Computed values

Within PBEsol, a sheet of Pb2SSe (+1.5% biaxial strain in its plane) is found to have an energy difference ΔE with respect to the unstrained lattice of 4.332 meV per atom and a mean in-plane stress (σ<sub>xx</sub> + σ<sub>yy</sub>)/2 (negative in compression) of 0.982 N/m.

Within MACE-MPA-0 (machine-learned potential), NaLiTa2O6 (R3) (-1.5% uniaxial strain along [0001]) is found to have an energy difference ΔE with respect to the unstrained lattice of 1.463 meV per atom and a uniaxial stress (+ tensile, − compressive) of -2.658 GPa.